| Compound | Case | Functional | Result | lab value |
|---|---|---|---|---|
| Pb₂Nb₂O₇ pyrochlore | - | PBEsol | cell volume per atom 13.9 A^3/atom | - |
| delta3-MoN | P63mc symmetry prior to optimization | PET-OMAD-S (machine-learned potential) | E_form -0.63 eV atom⁻¹ | MoN (phase not stated): formation enthalpy -17 kcal/mol |